Simulation summary

3C-SiC, carbon–carbon defect pair (C_Si–C_Si), 3C polytype, charge +1, spin 1/2, about Cs symmetry, nucleus: C with 1 C at 1.53 Å and 3 Si at 1.96 to 1.97 Å, 3.15 Å from the atom with the most spin, mean of 2 alike
functional: DD-PBE0 on HSE06 geometries
¹³C isotropic hyperfine parameter a_iso: 6.36 MHz
dipolar ¹³C hyperfine coupling constant T (A∥ = a_iso + 2T): 2.85 MHz
∫(ρ↑ − ρ↓) dV over the atom's Voronoi cell: 0.025 electrons

diamond (C), oxygen–sulfur defect pair (O_C–S_C), charge +1, spin 1/2, about Cs symmetry, nucleus: C with 3 C at 1.48 to 1.50 Å, with the most spin
functional: HSE06
¹³C isotropic hyperfine parameter a_iso: 175 MHz
dipolar ¹³C hyperfine coupling constant T (A∥ = a_iso + 2T): 76.9 MHz
∫(ρ↑ − ρ↓) dV over the atom's Voronoi cell: 0.659 electrons
PAW-sphere s spin population of the atom: 0.038 electrons
net p-electron spin within the atom's projector augmented-wave sphere: 0.420 electrons